Computed values

Calculations on a neutral Cl self-interstitial (Cl_i) in cubic AsCa3Cl3 (Pm-3m, No. 221) (28-atom cell, μi = μi(pure element)) with MACE-MPA-0 (machine-learned potential) yield a formation energy E_f of -1.61 eV.
With PET-OMat-S (machine-learned potential), we obtain for a neutral missing Si atom (V_Si) (next to 6 Co, 1 Pd and 6 Si) in rhombohedral Co3PdSi4 (R3, No. 146) (32-atom cell, μi = μi(pure element)) a formation energy E_f of 1.00 eV.